First-principles data

Pd4Fr8SbP3 (space group Imm2) by r²SCAN → enthalpy of formation -0.40 eV per atom
copper tin germanide (Cu6SnGe) (space group P4/mmm) by PET-OMat-S (machine-learned potential) → enthalpy of formation 0.03 eV per atom
strontium bismuth oxide (Sr3BiO6) (space group R-3) by SCAN (remark: doubtful: it includes the strain energy of another functional's geometry) → enthalpy of formation -2.18 eV per atom
barium bismuth sulfide (Ba7Bi3S2) (space group I4/mmm) by SevenNet-l3i5 (machine-learned potential) → enthalpy of formation -1.26 eV per atom
VHfS2Se2 (space group P-3m1) by rMS-RPBEl (remark: doubtful: it includes the strain energy of another functional's geometry) → enthalpy of formation -1.04 eV per atom
ZrCo5 (space group Cmmm) by MACE-MPA-0 (machine-learned potential) → enthalpy of formation -0.06 eV per atom
Pb5SnS3Te3 (space group Cm) by r²SCAN (remark: doubtful: it includes the strain energy of another functional's geometry) → enthalpy of formation -0.49 eV per atom
HgPb3S3Se (space group Pmmm) by HSE (remark: doubtful: it includes the strain energy of another functional's geometry) → enthalpy of formation -0.39 eV per atom
Al2In3P3As2 (space group R3m) by r²SCAN → enthalpy of formation -0.47 eV per atom
CrWRh10 intermetallic (space group Cm) by GGA-PBEsol → enthalpy of formation -0.11 eV per atom
CoNi8 (space group I4/mmm) by SevenNet-0 (machine-learned potential) → enthalpy of formation 0.02 eV per atom
aluminum phosphide (Al13P2) (space group R-3m) by PET-MAD-S 1.6 (machine-learned potential) → enthalpy of formation 0.13 eV per atom
RbGeCl3 (space group Pmn21) by PET-MAD-S 1.6 (machine-learned potential) → enthalpy of formation -1.43 eV per atom
HfZrCuAuSn4 (space group Pmm2) by GGA-PBEsol → enthalpy of formation -0.36 eV per atom
TiMo3Ge8 (space group Pm) by GGA-PBEsol → enthalpy of formation -0.27 eV per atom
Y2Hf2Rh3 intermetallic (space group R-3m) by MACE-MPA-0 (machine-learned potential) → enthalpy of formation -0.76 eV per atom
Si3Ge6C (space group R3m) by PET-OMAD-S (machine-learned potential) → enthalpy of formation 0.22 eV per atom
cobalt nickel antimonide (CoNi2Sb8) (space group P-1) by SevenNet-0 (machine-learned potential) → enthalpy of formation -0.15 eV per atom
Ca2TeCl2 (space group P-3m1) by r2SCAN+D3(BJ) → enthalpy of formation -2.42 eV per atom
Ti2Nb2RuAl7 (space group Imm2) by GGA-PBEsol → enthalpy of formation -0.40 eV per atom
Rb3OsS4 (space group I4/mmm) by MACE-MPA-0 (machine-learned potential) (remark: doubtful: it relaxed to a cell whose proportions differ from the given one's by over 8%) → enthalpy of formation -0.53 eV per atom
NbAs (space group Cmcm) by r²SCAN → enthalpy of formation -0.71 eV per atom
RePt6Zn intermetallic (space group P4/mmm) by r²SCAN → enthalpy of formation -0.20 eV per atom
BaCu6As2 (space group P4/mmm) by SevenNet-0 (machine-learned potential) → enthalpy of formation -0.29 eV per atom